Calculated properties

We ran HSE06 with spin–orbit coupling on conduction-band electrons in SrIn2 (P6_3/mmc, hexagonal) and found that its Seebeck coefficient S at room temperature and doping concentration 1e+18 cm⁻³ is -22 μV K⁻¹, its Seebeck coefficient S at room temperature and doping concentration 1e+19 cm⁻³ is -22 μV K⁻¹, its Seebeck coefficient S at room temperature and doping concentration 1e+20 cm⁻³ is -23 μV K⁻¹ and its Seebeck coefficient S at room temperature and doping concentration 1e+21 cm⁻³ is -31 μV K⁻¹.
We ran r²SCAN with spin–orbit coupling on conduction-band electrons in ruthenium tetracarbonyl (RuC4O4) (Ibam, orthorhombic) and found that its Seebeck coefficient S at room temperature and doping concentration 1e+18 cm⁻³ is -770 μV K⁻¹, its Seebeck coefficient S at room temperature and doping concentration 1e+19 cm⁻³ is -572 μV K⁻¹, its Seebeck coefficient S at room temperature and doping concentration 1e+20 cm⁻³ is -374 μV K⁻¹ and its Seebeck coefficient S at room temperature and doping concentration 1e+21 cm⁻³ is -181 μV K⁻¹.
When conduction-band electrons in half-Heusler ErNiSb (F-43m, cubic) is calculated with r²SCAN with spin–orbit coupling (remark: The undoped crystal's own electrons and holes change the coefficient by 10 μV/K or more up to 10¹⁹ per cm³ at 600 K and up to 10²⁰ at 900 K, and the second set's often at heavier doping and lower temperature too. Those values, of which some even have their sign reversed, hang on the gap, and on giving electrons and holes the same relaxation time. In the DFT code and without spin-orbit coupling, HSE06 gives these bands a gap of 0.42 eV), the Seebeck coefficient S at room temperature and doping concentration 1e+18 cm⁻³ is -607 μV K⁻¹, the Seebeck coefficient S at room temperature and doping concentration 1e+19 cm⁻³ is -412 μV K⁻¹, the Seebeck coefficient S at room temperature and doping concentration 1e+20 cm⁻³ is -218 μV K⁻¹ and the Seebeck coefficient S at room temperature and doping concentration 1e+21 cm⁻³ is -61 μV K⁻¹.
We ran r²SCAN with spin–orbit coupling on conduction-band electrons in cesium aluminum sulfate (CsAl(SO4)2) (P-3m1, trigonal) and found that its Seebeck coefficient S at room temperature and doping concentration 1e+18 cm⁻³ is -408 μV K⁻¹, its Seebeck coefficient S at room temperature and doping concentration 1e+19 cm⁻³ is -217 μV K⁻¹ and its Seebeck coefficient S at room temperature and doping concentration 1e+20 cm⁻³ is -71 μV K⁻¹.
We ran HSE06 with spin–orbit coupling on conduction-band electrons in CuAlTeS (Cc, monoclinic) and found that its Seebeck coefficient S at room temperature and doping concentration 1e+18 cm⁻³ is -427 μV K⁻¹, its Seebeck coefficient S at room temperature and doping concentration 1e+19 cm⁻³ is -259 μV K⁻¹, its Seebeck coefficient S at room temperature and doping concentration 1e+20 cm⁻³ is -122 μV K⁻¹ and its Seebeck coefficient S at room temperature and doping concentration 1e+21 cm⁻³ is -34 μV K⁻¹.
When conduction-band electrons in perovskite strontium tantalum oxynitride (I4/mcm, tetragonal) is calculated with r²SCAN with spin–orbit coupling (remark: The undoped crystal's own electrons and holes change the coefficient by 10 μV/K or more up to 10¹⁸ per cm³ at 900 K, and the second set's often at heavier doping and lower temperature too. Those values hang on the gap, and on giving electrons and holes the same relaxation time. r2SCAN usually makes a gap too narrow. HSE06 gives these bands a gap of 1.94 eV), the Seebeck coefficient S at room temperature and doping concentration 1e+18 cm⁻³ is -471 μV K⁻¹, the Seebeck coefficient S at room temperature and doping concentration 1e+19 cm⁻³ is -288 μV K⁻¹, the Seebeck coefficient S at room temperature and doping concentration 1e+20 cm⁻³ is -165 μV K⁻¹ and the Seebeck coefficient S at room temperature and doping concentration 1e+21 cm⁻³ is -58 μV K⁻¹.
We ran HSE06 with spin–orbit coupling on hole transport in Sb4O5Br2 (P2_1/c, monoclinic) and found that its Seebeck coefficient S at room temperature and doping concentration 1e+18 cm⁻³ is 442 μV K⁻¹, its Seebeck coefficient S at room temperature and doping concentration 1e+19 cm⁻³ is 252 μV K⁻¹, its Seebeck coefficient S at room temperature and doping concentration 1e+20 cm⁻³ is 118 μV K⁻¹ and its Seebeck coefficient S at room temperature and doping concentration 1e+21 cm⁻³ is 58 μV K⁻¹.
When conduction-band electrons in BaMgO2 (P4/nmm, tetragonal) is calculated with HSE06 with spin–orbit coupling, the Seebeck coefficient S at room temperature and doping concentration 1e+18 cm⁻³ is -415 μV K⁻¹, the Seebeck coefficient S at room temperature and doping concentration 1e+19 cm⁻³ is -223 μV K⁻¹ and the Seebeck coefficient S at room temperature and doping concentration 1e+20 cm⁻³ is -75 μV K⁻¹.
When hole transport in C14H24Ag2F4O4S4 (P-1, triclinic) is calculated with HSE06 with spin–orbit coupling, the Seebeck coefficient S at room temperature and doping concentration 1e+18 cm⁻³ is 662 μV K⁻¹, the Seebeck coefficient S at room temperature and doping concentration 1e+19 cm⁻³ is 464 μV K⁻¹, the Seebeck coefficient S at room temperature and doping concentration 1e+20 cm⁻³ is 266 μV K⁻¹ and the Seebeck coefficient S at room temperature and doping concentration 1e+21 cm⁻³ is 70 μV K⁻¹.
We ran r²SCAN with spin–orbit coupling on hole transport in BiSbTe3 (R3m, rhombohedral) (remark: The undoped crystal's own electrons and holes change the coefficient by 10 μV/K or more up to 10¹⁹ per cm³ at 300 K, up to 10²⁰ at 600 K and up to 10²⁰ at 900 K, and the second set's often at heavier doping and lower temperature too. Those values hang on the gap, and on giving electrons and holes the same relaxation time. r2SCAN usually makes a gap too narrow. HSE06 gives these bands a gap of 0.07 eV) and found that its Seebeck coefficient S at room temperature and doping concentration 1e+18 cm⁻³ is 57 μV K⁻¹, its Seebeck coefficient S at room temperature and doping concentration 1e+19 cm⁻³ is 174 μV K⁻¹, its Seebeck coefficient S at room temperature and doping concentration 1e+20 cm⁻³ is 113 μV K⁻¹ and its Seebeck coefficient S at room temperature and doping concentration 1e+21 cm⁻³ is 33 μV K⁻¹.
When hole transport in Sr2CaSnSe4 (P2/m, monoclinic) is calculated with r²SCAN with spin–orbit coupling, the Seebeck coefficient S at room temperature and doping concentration 1e+18 cm⁻³ is 472 μV K⁻¹, the Seebeck coefficient S at room temperature and doping concentration 1e+19 cm⁻³ is 281 μV K⁻¹, the Seebeck coefficient S at room temperature and doping concentration 1e+20 cm⁻³ is 137 μV K⁻¹ and the Seebeck coefficient S at room temperature and doping concentration 1e+21 cm⁻³ is 70 μV K⁻¹.
We ran r²SCAN with spin–orbit coupling on hole transport in SrBiF5 (C2/c, monoclinic) and found that its Seebeck coefficient S at room temperature and doping concentration 1e+18 cm⁻³ is 635 μV K⁻¹, its Seebeck coefficient S at room temperature and doping concentration 1e+19 cm⁻³ is 437 μV K⁻¹, its Seebeck coefficient S at room temperature and doping concentration 1e+20 cm⁻³ is 239 μV K⁻¹ and its Seebeck coefficient S at room temperature and doping concentration 1e+21 cm⁻³ is 59 μV K⁻¹.
We ran HSE06 with spin–orbit coupling on hole transport in BaGa2O3S (Imm2, orthorhombic) (remark: The holes are so heavy that they may hop rather than move in bands, which the calculation assumes) and found that its Seebeck coefficient S at room temperature and doping concentration 1e+18 cm⁻³ is 739 μV K⁻¹, its Seebeck coefficient S at room temperature and doping concentration 1e+19 cm⁻³ is 541 μV K⁻¹, its Seebeck coefficient S at room temperature and doping concentration 1e+20 cm⁻³ is 342 μV K⁻¹ and its Seebeck coefficient S at room temperature and doping concentration 1e+21 cm⁻³ is 138 μV K⁻¹.
We ran r²SCAN with spin–orbit coupling on hole transport in monoclinic zinc metasilicate pyroxene and found that its Seebeck coefficient S at room temperature and doping concentration 1e+18 cm⁻³ is 697 μV K⁻¹, its Seebeck coefficient S at room temperature and doping concentration 1e+19 cm⁻³ is 499 μV K⁻¹, its Seebeck coefficient S at room temperature and doping concentration 1e+20 cm⁻³ is 308 μV K⁻¹ and its Seebeck coefficient S at room temperature and doping concentration 1e+21 cm⁻³ is 151 μV K⁻¹.
We ran r²SCAN with spin–orbit coupling on electrons in TiO(SO4) (C2/c) and found that its Seebeck coefficient S at room temperature and doping concentration 1e+18 cm⁻³ is -746 μV K⁻¹, its Seebeck coefficient S at room temperature and doping concentration 1e+19 cm⁻³ is -548 μV K⁻¹, its Seebeck coefficient S at room temperature and doping concentration 1e+20 cm⁻³ is -350 μV K⁻¹ and its Seebeck coefficient S at room temperature and doping concentration 1e+21 cm⁻³ is -152 μV K⁻¹.
When holes in half-Heusler LuNiSb (F-43m) is calculated with r²SCAN with spin–orbit coupling (remark: The undoped crystal's own electrons and holes change the coefficient by 10 μV/K or more up to 10¹⁸ per cm³ at 300 K, up to 10¹⁹ at 600 K and up to 10²⁰ at 900 K, and the second set's often at heavier doping and lower temperature too. Those values hang on the gap, and on giving electrons and holes the same relaxation time. HSE06 gives these bands a gap of 0.31 eV), the Seebeck coefficient S at room temperature and doping concentration 1e+18 cm⁻³ is 462 μV K⁻¹, the Seebeck coefficient S at room temperature and doping concentration 1e+19 cm⁻³ is 284 μV K⁻¹, the Seebeck coefficient S at room temperature and doping concentration 1e+20 cm⁻³ is 114 μV K⁻¹ and the Seebeck coefficient S at room temperature and doping concentration 1e+21 cm⁻³ is 29 μV K⁻¹.
When holes in kyanite (Al2SiO5) (P-1) is calculated with r²SCAN with spin–orbit coupling, the Seebeck coefficient S at room temperature and doping concentration 1e+18 cm⁻³ is 679 μV K⁻¹, the Seebeck coefficient S at room temperature and doping concentration 1e+19 cm⁻³ is 481 μV K⁻¹, the Seebeck coefficient S at room temperature and doping concentration 1e+20 cm⁻³ is 285 μV K⁻¹ and the Seebeck coefficient S at room temperature and doping concentration 1e+21 cm⁻³ is 107 μV K⁻¹.
When hole transport in tetragonal TmAgTe2 is calculated with r²SCAN with spin–orbit coupling (remark: The undoped crystal's own electrons and holes change the coefficient by 10 μV/K or more up to 10¹⁸ per cm³ at 900 K, and the second set's often at heavier doping and lower temperature too. Those values hang on the gap, and on giving electrons and holes the same relaxation time. r2SCAN usually makes a gap too narrow. In the DFT code and without spin-orbit coupling, HSE06 gives these bands a gap of 1.40 eV), the Seebeck coefficient S at room temperature and doping concentration 1e+18 cm⁻³ is 393 μV K⁻¹, the Seebeck coefficient S at room temperature and doping concentration 1e+19 cm⁻³ is 219 μV K⁻¹, the Seebeck coefficient S at room temperature and doping concentration 1e+20 cm⁻³ is 96 μV K⁻¹ and the Seebeck coefficient S at room temperature and doping concentration 1e+21 cm⁻³ is 34 μV K⁻¹.
When conduction-band electrons in Ca4O3F2 (C2/m, monoclinic) is calculated with HSE06 with spin–orbit coupling, the Seebeck coefficient S at room temperature and doping concentration 1e+18 cm⁻³ is -416 μV K⁻¹, the Seebeck coefficient S at room temperature and doping concentration 1e+19 cm⁻³ is -224 μV K⁻¹ and the Seebeck coefficient S at room temperature and doping concentration 1e+20 cm⁻³ is -75 μV K⁻¹.
We ran HSE06 with spin–orbit coupling on hole transport in 3R-molybdenum ditelluride (R3m, rhombohedral) and found that its Seebeck coefficient S at room temperature and doping concentration 1e+18 cm⁻³ is 589 μV K⁻¹, its Seebeck coefficient S at room temperature and doping concentration 1e+19 cm⁻³ is 391 μV K⁻¹, its Seebeck coefficient S at room temperature and doping concentration 1e+20 cm⁻³ is 197 μV K⁻¹ and its Seebeck coefficient S at room temperature and doping concentration 1e+21 cm⁻³ is 54 μV K⁻¹.
When conduction-band electrons in ScNiP (Pnma, orthorhombic) is calculated with r²SCAN with spin–orbit coupling (remark: The undoped crystal's own electrons and holes change the coefficient by 10 μV/K or more up to 10²⁰ per cm³ at 300 K, up to 10²¹ at 600 K and up to 10²¹ at 900 K, and the second set's often at heavier doping and lower temperature too. Those values hang on the overlap, and on giving electrons and holes the same relaxation time. r2SCAN can close a real gap. HSE06 gives these bands no gap), the Seebeck coefficient S at room temperature and doping concentration 1e+18 cm⁻³ is -37 μV K⁻¹, the Seebeck coefficient S at room temperature and doping concentration 1e+19 cm⁻³ is -42 μV K⁻¹, the Seebeck coefficient S at room temperature and doping concentration 1e+20 cm⁻³ is -70 μV K⁻¹ and the Seebeck coefficient S at room temperature and doping concentration 1e+21 cm⁻³ is -64 μV K⁻¹.
When hole transport in ordered Hg0.75Cd0.25Se (Pmn2_1, orthorhombic) is calculated with r²SCAN with spin–orbit coupling (remark: The undoped crystal's own electrons and holes change the coefficient by 10 μV/K or more up to 10¹⁹ per cm³ at 300 K, up to 10²⁰ at 600 K and up to 10²⁰ at 900 K, and the second set's often at heavier doping and lower temperature too. Those values, of which some even have their sign reversed, hang on the gap, and on giving electrons and holes the same relaxation time. r2SCAN can close a real gap. HSE06 gives these bands a gap of 0.21 eV), the Seebeck coefficient S at room temperature and doping concentration 1e+18 cm⁻³ is -67 μV K⁻¹, the Seebeck coefficient S at room temperature and doping concentration 1e+19 cm⁻³ is 109 μV K⁻¹, the Seebeck coefficient S at room temperature and doping concentration 1e+20 cm⁻³ is 125 μV K⁻¹ and the Seebeck coefficient S at room temperature and doping concentration 1e+21 cm⁻³ is 47 μV K⁻¹.
We ran HSE06 with spin–orbit coupling on hole transport in InSiP3 (Pnma, orthorhombic) and found that its Seebeck coefficient S at room temperature and doping concentration 1e+18 cm⁻³ is 457 μV K⁻¹, its Seebeck coefficient S at room temperature and doping concentration 1e+19 cm⁻³ is 263 μV K⁻¹ and its Seebeck coefficient S at room temperature and doping concentration 1e+20 cm⁻³ is 92 μV K⁻¹.
We ran r²SCAN with spin–orbit coupling on conduction-band electrons in Hf3SiO8 (P-43m, cubic) and found that its Seebeck coefficient S at room temperature and doping concentration 1e+18 cm⁻³ is -657 μV K⁻¹, its Seebeck coefficient S at room temperature and doping concentration 1e+19 cm⁻³ is -459 μV K⁻¹, its Seebeck coefficient S at room temperature and doping concentration 1e+20 cm⁻³ is -264 μV K⁻¹ and its Seebeck coefficient S at room temperature and doping concentration 1e+21 cm⁻³ is -100 μV K⁻¹.
When hole transport in SrZn2P2 (P-3m1, trigonal) is calculated with r²SCAN with spin–orbit coupling (remark: The undoped crystal's own electrons and holes change the coefficient by 10 μV/K or more up to 10¹⁸ per cm³ at 900 K, and the second set's often at heavier doping and lower temperature too. Those values hang on the gap, and on giving electrons and holes the same relaxation time. r2SCAN usually makes a gap too narrow. HSE06 gives these bands a gap of 1.45 eV), the Seebeck coefficient S at room temperature and doping concentration 1e+18 cm⁻³ is 449 μV K⁻¹, the Seebeck coefficient S at room temperature and doping concentration 1e+19 cm⁻³ is 259 μV K⁻¹, the Seebeck coefficient S at room temperature and doping concentration 1e+20 cm⁻³ is 103 μV K⁻¹ and the Seebeck coefficient S at room temperature and doping concentration 1e+21 cm⁻³ is 35 μV K⁻¹.
We ran HSE06 with spin–orbit coupling on hole transport in TiNiGe (Pnma, orthorhombic) and found that its Seebeck coefficient S at room temperature and doping concentration 1e+18 cm⁻³ is -32 μV K⁻¹, its Seebeck coefficient S at room temperature and doping concentration 1e+19 cm⁻³ is -32 μV K⁻¹, its Seebeck coefficient S at room temperature and doping concentration 1e+20 cm⁻³ is -18 μV K⁻¹ and its Seebeck coefficient S at room temperature and doping concentration 1e+21 cm⁻³ is 46 μV K⁻¹.
We ran HSE06 with spin–orbit coupling on conduction-band electrons in hafnium pyrovanadate (HfV2O7) (Pa-3, cubic) and found that its Seebeck coefficient S at room temperature and doping concentration 1e+18 cm⁻³ is -579 μV K⁻¹, its Seebeck coefficient S at room temperature and doping concentration 1e+19 cm⁻³ is -382 μV K⁻¹, its Seebeck coefficient S at room temperature and doping concentration 1e+20 cm⁻³ is -194 μV K⁻¹ and its Seebeck coefficient S at room temperature and doping concentration 1e+21 cm⁻³ is -61 μV K⁻¹.
We ran r²SCAN with spin–orbit coupling on conduction-band electrons in Sr2AuP (P2_1/m, monoclinic) (remark: The undoped crystal's own electrons and holes change the coefficient by 10 μV/K or more up to 10¹⁸ per cm³ at 900 K, and the second set's often at heavier doping and lower temperature too. Those values hang on the gap, and on giving electrons and holes the same relaxation time. r2SCAN usually makes a gap too narrow. HSE06 gives these bands a gap of 1.18 eV) and found that its Seebeck coefficient S at room temperature and doping concentration 1e+18 cm⁻³ is -475 μV K⁻¹, its Seebeck coefficient S at room temperature and doping concentration 1e+19 cm⁻³ is -279 μV K⁻¹, its Seebeck coefficient S at room temperature and doping concentration 1e+20 cm⁻³ is -101 μV K⁻¹ and its Seebeck coefficient S at room temperature and doping concentration 1e+21 cm⁻³ is -41 μV K⁻¹.
When electrons in CaRhIn4 (Pmma) is calculated with r²SCAN with spin–orbit coupling (remark: The undoped crystal's own electrons and holes change the coefficient by 10 μV/K or more up to 10²¹ per cm³ at 300 K, up to 10²¹ at 600 K and up to 10²¹ at 900 K, and the second set's often at heavier doping and lower temperature too. Those values, of which some even have their sign reversed, hang on the overlap, and on giving electrons and holes the same relaxation time. HSE06 gives these bands no gap), the Seebeck coefficient S at room temperature and doping concentration 1e+18 cm⁻³ is 0 μV K⁻¹, the Seebeck coefficient S at room temperature and doping concentration 1e+19 cm⁻³ is 0 μV K⁻¹, the Seebeck coefficient S at room temperature and doping concentration 1e+20 cm⁻³ is 1 μV K⁻¹ and the Seebeck coefficient S at room temperature and doping concentration 1e+21 cm⁻³ is 3 μV K⁻¹.
When conduction-band electrons in ordered ZnTe0.2Se0.8 (R3m, rhombohedral) is calculated with HSE06 with spin–orbit coupling, the Seebeck coefficient S at room temperature and doping concentration 1e+18 cm⁻³ is -239 μV K⁻¹, the Seebeck coefficient S at room temperature and doping concentration 1e+19 cm⁻³ is -85 μV K⁻¹ and the Seebeck coefficient S at room temperature and doping concentration 1e+20 cm⁻³ is -23 μV K⁻¹.
When conduction-band electrons in wurtzite copper(I) iodide is calculated with HSE06 with spin–orbit coupling, the Seebeck coefficient S at room temperature and doping concentration 1e+18 cm⁻³ is -285 μV K⁻¹, the Seebeck coefficient S at room temperature and doping concentration 1e+19 cm⁻³ is -115 μV K⁻¹ and the Seebeck coefficient S at room temperature and doping concentration 1e+20 cm⁻³ is -30 μV K⁻¹.
We ran r²SCAN with spin–orbit coupling on holes in La3TaO7 (Cmmm) and found that its Seebeck coefficient S at room temperature and doping concentration 1e+18 cm⁻³ is 714 μV K⁻¹, its Seebeck coefficient S at room temperature and doping concentration 1e+19 cm⁻³ is 516 μV K⁻¹, its Seebeck coefficient S at room temperature and doping concentration 1e+20 cm⁻³ is 319 μV K⁻¹ and its Seebeck coefficient S at room temperature and doping concentration 1e+21 cm⁻³ is 137 μV K⁻¹.